Calculations on VGaF6 (space group R-3) (+2.25% biaxial strain in the (0001) plane, other dimensions held) with HSE06 hybrid DFT yield a ⟨d_NN⟩ of 1.901 Å, a minimum first-shell coordination distance d_min of F of 1.895 Å and a distance from fluorine to the furthest atom in its first coordination sphere of 1.943 Å.

With HSEsol, we obtain for CaAs2 (space group No. 11) (remark: doubtful: the k-points may have missed a band edge, or a crossing of bands) a computed minimum direct energy gap of 0.172 eV.